- half-Heusler ZrIrAs(110) surface [F-43m, cubic], 8.6 Å film: r2SCAN meta-GGA mean distance to the nearest neighbour 2.562 Å, distance between the film's outermost nuclei 6.573 Å, shortest distance between two atoms 2.481 Å
- BaSr2RhO5 [Immm], (100) surface, 5.7 Å film: r2SCAN meta-GGA mean distance to the nearest neighbour 2.209 Å, distance between the film's outermost nuclei 4.241 Å, shortest distance between two atoms 1.977 Å
- L12 TiIr3 [Pm-3m], (311) surface, 5.8 Å film: r2SCAN meta-GGA mean distance to the nearest neighbour 2.605 Å, distance between the film's outermost nuclei 4.364 Å, shortest distance between two atoms 2.583 Å
- Sr2HfSnO6 [I4/m], (100) surface, 8.5 Å film: r2SCAN meta-GGA mean distance to the nearest neighbour 2.106 Å, distance between the film's outermost nuclei 7.821 Å, shortest distance between two atoms 1.918 Å
- MnSbS2Cl [Pnma], (010) surface, 5.7 Å film: r2SCAN meta-GGA (remark: not the ground state) mean distance to the nearest neighbour 2.402 Å, distance between the film's outermost nuclei 3.882 Å, shortest distance between two atoms 2.288 Å
- TaRh2Al, (110) thin film, about 10 Å thick, with Sn for the outermost Al: DFT (PBEsol) mean distance to the nearest neighbour 2.597 Å, height between the outermost atoms 9.127 Å, distance from a replaced site to the nearest atom of the rest of the film 2.698 Å
- Ta2Ni3 [P4/nmm], (100) surface, 9.4 Å film: r2SCAN meta-GGA mean distance to the nearest neighbour 2.499 Å, distance between the film's outermost nuclei 7.688 Å, shortest distance between two atoms 2.454 Å
- V3Mn2Fe(101) surface [P4/mmm, tetragonal], 10.8 Å film: r2SCAN meta-GGA (remark: doubtful) mean distance to the nearest neighbour 2.545 Å, distance between the film's outermost nuclei 10.33 Å, shortest distance between two atoms 2.486 Å
- Fe2CoNi3(010) surface [Cmmm, orthorhombic], 10.4 Å film: r2SCAN meta-GGA mean distance to the nearest neighbour 2.440 Å, distance between the film's outermost nuclei 8.700 Å, shortest distance between two atoms 2.421 Å
- Hf2Se [P63/mmc], (0001) surface, 12.2 Å film: r2SCAN meta-GGA mean distance to the nearest neighbour 2.727 Å, distance between the film's outermost nuclei 9.804 Å, shortest distance between two atoms 2.720 Å
- Ga2Al3O8(100) surface [C2/m, monoclinic], 9.0 Å film: r2SCAN meta-GGA mean distance to the nearest neighbour 1.824 Å, distance between the film's outermost nuclei 7.035 Å, shortest distance between two atoms 1.779 Å
- Ni3Sb [I4/mmm], (100) surface, 9.2 Å film: r2SCAN meta-GGA mean distance to the nearest neighbour 2.512 Å, distance between the film's outermost nuclei 7.627 Å, shortest distance between two atoms 2.449 Å
- Sc5MnCu4 [P4/mmm], (101) surface, 12.5 Å film: DFT (PBEsol) mean distance to the nearest neighbour 2.655 Å, distance between the film's outermost nuclei 11.72 Å, shortest distance between two atoms 2.543 Å
- In3Al2P3As2(100) surface [Imm2, orthorhombic], 6.1 Å film: HSE06 hybrid DFT mean distance to the nearest neighbour 2.469 Å, distance between the film's outermost nuclei 4.810 Å, shortest distance between two atoms 2.354 Å
- rutile vanadium dioxide(101) surface, 11.9 Å film: r2SCAN meta-GGA mean distance to the nearest neighbour 1.793 Å, distance between the film's outermost nuclei 11.10 Å, shortest distance between two atoms 1.665 Å
- BaAgP(11-20) surface [P63/mmc, hexagonal], 6.6 Å film: HSE06 hybrid DFT mean distance to the nearest neighbour 2.729 Å, distance between the film's outermost nuclei 4.592 Å, shortest distance between two atoms 2.460 Å